First-principles data

compound	space group	case	functional	V/N [Å³ per atom]
Ga4AlP4Sb	No. 44	(001) biaxial strain, ε = -1%	PBEsol	21.4
Y6AlGaCN	F-43m	-	PBEsol	21.7
Nb7Cu	P4/mmm	-	PBEsol	16.9
GeSi2	No. 119	-2.4% axial strain in the [001] direction	LDA	20.3